Calculated properties

r2SCAN predicts that Sr2Ni2GeN (Immm) has an interband ε_2 averaged over 800–2500 nm of 14. r2SCAN+rVV10 predicts that monoclinic NaSbBr4 (C2/c) has an in-plane electron mass of 1.0 m0, a m*_DOS (electrons) of 2.5 m0, a conduction band effective density of states N_c at 300 K of 9.7e+19 cm⁻³, an energy distance from the lowest conduction band to the next of 0.25 eV, an effective mass of a hole (m*_h) of 1.8 m0 and an in-plane m_h* of 2.4 m0. r2SCAN predicts that orthorhombic Pt3Co (Pmm2) has a reflectance at 450 nm of 63 %, a reflectance at 550 nm of 68 %, a reflectance at 633 nm of 70 % and a reflectance at 650 nm of 70 %. r2SCAN+rVV10 predicts that orthorhombic GdSeI (Pmmn) has a zz component of the Gd electric-field-gradient tensor in its principal axis system of -1.77 ×10²¹ V/m², an EFG asymmetry parameter η at the Gd site of 0.08, a Gd NQCC (absolute value) of 54.2 MHz, a highest ν_NQR(Gd) of 27.2 MHz, a zz component of the Se electric-field-gradient tensor in its principal axis system of 1.37 ×10²¹ V/m² and an EFG asymmetry parameter η at the Se site of 0.30. r2SCAN+rVV10 gives monoclinic In5CsBr6 (C2/m) a formation energy relative to the convex hull of 75 meV atom⁻¹, a cohesive energy of 2.80 eV/atom and a mass per unit volume of 4.56 g/cm3. r2SCAN predicts that cubic GaRuV2 (F-43m) has a CIELAB lightness of 82, a CIELAB red-green coordinate a* of 0.00, a CIE 1976 b* coordinate of -1 and a CIELAB chroma C* of 1. r2SCAN gives ZrTi2NbN4 (P2/m) a DOS at E_F of 0.42 per eV per atom. r2SCAN predicts that tetragonal FeW4V5 (P4/mmm) has a bare conduction-electron plasma energy E_p of 5.76 eV, a smallest principal value of unscreened ħω_p of 4.81 eV, a lowest bulk plasmon energy of 16.36 eV, a plasmonic figure of merit −ε′/ε″ at 633 nm of 0.08, a percentage of solar radiation absorbed by an opaque slab of 36 % and a light transmittance τ_v of a 10 nm layer of 19 %. r2SCAN+rVV10 gives orthorhombic NaFr3Br4 (Cmmm) a mean Fr Bader volume of 45.2 Å³, a mean Na Bader volume of 11.9 Å³ and a mean Br Bader volume of 48.8 Å³. r2SCAN+rVV10 predicts that monoclinic C10H10ClNO3 (P2_1) has a 2p orbital population per C atom (occupied states) of 2.6, a band center ε_2p − E_VBM of occupied C states of -5.37 eV, a 1s orbital population per H atom (occupied states) of 0.7, a band center ε_1s − E_VBM of occupied H states of -5.79 eV, a 2p orbital population per O atom (occupied states) of 4.5 and a band center ε_2p − E_VBM of occupied O states of -4.02 eV. r2SCAN predicts that tetragonal RhLaGeN (P4/nmm) has a modulus of elasticity in shear of 62.6 GPa, a Young's modulus E of 164 GPa, a Poisson's ratio (μ) of 0.31, a mass per unit volume of 7.88 g/cm3, a bulk modulus B of 141 GPa and a universal anisotropy of 0.23. When LaSF (tetragonal PbFCl type, P4/nmm) is measured, the density is 5.54 g/cm³ (298 K, directly measured, not X-ray). r2SCAN gives LaSF (Pnma) a formation energy relative to the convex hull of 136 meV atom⁻¹, a cohesive energy of 5.91 eV/atom and a mass per unit volume of 4.63 g/cm3.